DFT results

## Zr3O (P6322), -1.5% biaxial strain in the (11-20) plane
PET-MAD-S 1.6 (machine-learned potential) results
energy relative to the unstrained cell: 6.169 meV/atom
mean in-plane stress, positive in tension: -3.515 GPa

## Y2Cu4As5 (I4/mmm), +1.6% uniaxial strain along [110]
PET-MAD-S 1.6 (machine-learned potential) results
volume: 17.8 Å³ per atom